Computed values

[transition-state theory on r2SCAN+rVV10] OH-terminated amorphous SiO2 (4.1 OH nm⁻²), reaction RuCpEt(CO)2 → Ru(C5H5)Et(CO)* + CO (RuCpEt(CO)2 = dicarbonyl(cyclopentadienyl)(ethyl)ruthenium) at a full inhibitor layer of acetic acid (bound by AcOH + OH* → C2H3O2* + H2O; 3.4 per nm²), in-plane cell area 1.45 nm², pressure of the gas 10 Pa (remark: not checked against measurements; one patch of a glass that a learned potential made; the separated products may be too high; the slab has a lower form; with estimated vibrations): Arrhenius activation energy of desorption of the gaseous product (250 °C) = 0.23 eV, log10 of the prefactor of desorption of the gaseous product in s⁻¹ (250 °C) = 14.3, log10 of the rate constant of desorption of the gaseous product in s⁻¹ (250 °C) = 12.1
[transition-state theory on r2SCAN+rVV10] OH-terminated monoclinic HfO2(-111) (2.3 terminal and 2.3 bridging OH nm⁻²), reaction Ru(dmbd)(CO)3 → Ru(dmbd)(CO)2* + CO (Ru(dmbd)(CO)3 = tricarbonyl(2,3-dimethylbutadiene)ruthenium), in-plane cell area 1.31 nm², pressure of the gas 10 Pa (remark: not checked against measurements; with estimated vibrations): Arrhenius activation energy of desorption of the gaseous product (250 °C) = 0.63 eV, log10 of the prefactor of desorption of the gaseous product in s⁻¹ (250 °C) = 13.6, log10 of the rate constant of desorption of the gaseous product in s⁻¹ (250 °C) = 7.6